{"compound": "monoclinic Ga2AsSb", "space_group": "No. 8", "method": "AM05", "V/N [Å³/atom]": 26.2}
{"compound": "rhombohedral SnGeSSe", "space_group": "No. 160", "system": "(11-20) surface, 8.0 Å slab", "method": "DFT-PBEsol", "surface formation energy [J/m^2]": 0.27}
{"compound": "SnSiGeO6", "space_group": "P1", "system": "neutral O vacancy (site 1 of 6), 27-atom cell, from the pure elements", "method": "DFT-PBEsol", "defect formation energy [eV]": 3.60}
{"compound": "W2STe3", "space_group": "P3m1", "system": "Cl substituting for S, 1 in 4", "method": "DFT (LDA)", "remark": "doubtful: it includes the strain energy of another functional's geometry", "substitution energy [eV]": 0.98}
{"compound": "rhombohedral SnSb2Te4", "space_group": "No. 166", "system": "2D sheet, 1-layer", "method": "DFT-HSE06", "computed Eg (direct) [eV]": 0.967}
{"compound": "orthorhombic Ga3PAs2", "space_group": "No. 44", "system": "(010) surface, 17.8 Å slab", "method": "HSE06@PBE", "computed Eg (direct) [eV]": 1.916}
{"compound": "tetragonal HfSi5N8", "space_group": "No. 82", "system": "neutral nitrogen vacancy defect (next to 3 Si), 28-atom cell, chemical potentials of the pure elements", "method": "PET-OMat-S (machine-learned potential)", "defect formation energy [eV]": 4.34}
{"compound": "CoO", "system": "(001) film, about 12 Å thick", "method": "rVV10+U", "remark": "not the ground state", "net magnetic moment μ [μB per atom]": 1.50}
{"compound": "rhombohedral Sn2Si3C2Ge3", "space_group": "No. 160", "system": "(11-20) surface, 7.4 Å slab", "method": "vdW-DF-C09", "electron work function [eV]": 4.42}
{"compound": "white tin (Sn)", "system": "(001) surface, 8.7 Å slab", "method": "DFT-r2SCAN", "avg. NN distance rNN [angstrom]": 2.981, "slab thickness between the outermost nuclei [angstrom]": 7.405, "smallest interatomic separation [angstrom]": 2.941}
{"compound": "chalcopyrite CuGaSe2", "system": "(110) surface, 11.9 Å slab", "method": "DFT-PBE", "ionisation energy [eV]": 5.11}
{"compound": "Hf3Si3N8", "space_group": "R-3m", "system": "O substituting for N (next to 1 Hf and 3 Si), 1 in 16", "method": "DFT-PBE", "length of lattice vector a [angstrom]": 5.909, "c [angstrom]": 15.29, "doped-site bond distance d_avg, averaged over the 4 nearest neighbours [angstrom]": 2.111, "relative change in mean atomic volume [%]": 0.252}